Calculated properties

Formula, Space group, Case, Theory, Work function [eV]
rhombohedral ZrAl₈C₇ (101̄1) surface, No. 166, "top layer Zr, then Al", r2SCAN, 3.92